{"formula": "α-Sb2Te3", "case": "substitutional Si on the Te site, lattice site of multiplicity 3 and Wyckoff letter a, bonded to 6 Sb, bond lengths averaging 3.17 Å", "xc": "HSE06", "distance from the Si atom to its nearest neighbour, Sb (charge -2) [Å]": 2.82, "displacement of the Si atom from the lattice site (charge -2) [Å]": 0.01}
{"formula": "cubic GaSb", "case": "substitutional Si on the Ga site", "xc": "DD-RSH-CAM", "distance from the Si atom to its nearest neighbour, Sb (charge +1) [Å]": 2.60, "displacement of the Si atom from the lattice site (charge +1) [Å]": 0.00}